Computed values

With r²SCAN+rVV10, we obtain for a freestanding Hf0.5Zr0.5O2 membrane with (-111) faces and 5 cation layers, derived from the monoclinic P21/c polymorph (Hf/Zr in alternate layers, double-sided adsorption, 1 H2O per side, cell area 44 Å²) (remark: not checked against measurements) a surface stress along the cell's 6.73 Å edge (positive if tensile) of 2.40 N/m, a surface stress perpendicular to the cell's 6.73 Å edge (positive if tensile) of 2.80 N/m and a magnitude of the shear surface stress along the cell's 6.73 Å edge of 0.07 N/m.
Calculations on a freestanding (110)-oriented film of rocksalt ZnO (Fm-3m, 12 cation layers thick) (unpassivated) with one-shot HSE06 on r²SCAN+rVV10 orbitals and geometries (remark: this method missed its lab check; the k-mesh can miss a band edge) yield an ionisation energy (from the bulk band edge, mean of both faces) of 6.67 eV.
Calculations on H2 adsorbed on amorphous Al2O3 with 7.2 OH per nm², carrying the product of MoCl5 → MoCl4* + Cl* (with one of the surface's O pulled off it and onto the Mo in the product's settled form, so that the unit has no bond to the surface) (1.11 nm² supercell, gas pressure 10 Pa) with transition-state theory on rev-vdW-DF2//r²SCAN+rVV10 (remark: not checked against measurements; one patch of a glass that a learned potential made; the precursor's own reaction is doubtful; the slab has a lower form) yield a log10 of the equilibrium fractional coverage by the intact molecule, ignoring reactions (250 °C) of -7.0.
With r²SCAN+rVV10, we obtain for one Kr atom in amorphous ZrO2 (at one cell's lowest site, centred 2.2 Å from the nearest atom of the undisturbed glass, closest contact Kr to O 2.64 Å, at rest) (remark: a learned potential made the glass) a Bader charge of Kr of 0.01 e, a largest displacement of an atom of the glass of 0.46 Å and a strain energy of the glass of 0.60 eV.